Calculated properties

Q: What does HSE06 with spin–orbit coupling give for electrons in Ruddlesden-Popper Sr2TiO4 in I4/mmm?
A: The maximum PF/τ at 300 K is 9.3 ×10¹⁰ W/(m K² s), the maximum PF/τ at 600 K is 18 ×10¹⁰ W/(m K² s) and the maximum PF/τ at 900 K is 26 ×10¹⁰ W/(m K² s).

Q: What does r2SCAN with spin–orbit coupling give for monoclinic C14H6AgN7O3 in Cm, monoclinic?
A: The intrinsic thermopower along the most conductive direction at 900 K is 420 uV/K, the undoped Seebeck coefficient along the second-best conducting direction at 900 K is -908 uV/K and the 900 K undoped thermopower along the axis of third-highest σ is -970 uV/K.

Task: estimate the r²SCAN result for orthorhombic BaSr2RhO5 in Immm, orthorhombic (remark: may be too low, without LO-TO splitting).
Answer: ω_max 771 cm^-1

Task: estimate the r2SCAN+rVV10 and r2SCAN result for antifluorite Rb2O.
Answer: wavenumber of the most intense Raman band 113 cm^-1, area % of the strongest Raman peak 100, Raman efficiency dS/dΩ of the most intense line 120 ×10⁻⁹ per cm per sr, total Raman scattering efficiency 120 ×10⁻⁹ per cm per sr and mean optical dielectric constant 3.25